First-principles data

An O atom (neighbours Zn at 1.97 Å (which has 4 O), In at 2.04 Å (6 O), In at 2.09 Å (5 O)) in amorphous In-Ga-Zn oxide (In:Ga:Zn = 2:1:2) (defect-free, quenched sample 6, 1 eV broadening, energy scale calibrated to ZnO's measured peak) was studied in r²SCAN with half a core hole (remark: such values missed their lab check; a learned potential made the glass), where its onset of the O K-edge absorption (where the cross-section reaches 0.25 Mb) equals 531.60 eV, its centroid of the O K-edge absorption (over 528 to 548 eV) equals 538.46 eV, its peak energy of the O K-edge absorption (1st of 2 peaks) equals 535.3 eV and its peak energy of the O K-edge absorption (2nd of 2 peaks) equals 538.9 eV.